Computed values

## an adlayer of atomic N on Co(0001), 0.85 nm² cell
optB88-vdW//rev-vdW-DF2 results
remark: not checked against measurements
average formation energy per adsorbate at a coverage of 14.1 nm⁻², relative to gas-phase N$_{2}$: 0.25 eV
average formation energy per adsorbate at a coverage of 15.3 nm⁻², relative to gas-phase N$_{2}$: 0.42 eV
average formation energy per adsorbate at a coverage of 16.5 nm⁻², relative to gas-phase N$_{2}$: 0.56 eV